Computed values

Within HSE06, a carbon-site vacancy complexed with an oxygen-on-carbon substitution in 4H-SiC (P6_3mc) (4H polytype, charge -1, spin 1/2, on the hexagonal site of C and the quasi-cubic site of C, about Cs symmetry, nucleus: C with 4 Si at 1.86 to 1.93 Å, 3.91 Å from the atom with the most spin) is found to have a smallest-magnitude principal value of the ¹³C hyperfine tensor of 13.6 MHz, an intermediate-magnitude principal value of the ¹³C hyperfine tensor of 13.9 MHz, a largest-magnitude principal value of the ¹³C hyperfine tensor of 14.2 MHz and a core contribution to A_iso(¹³C) of 0.35 MHz.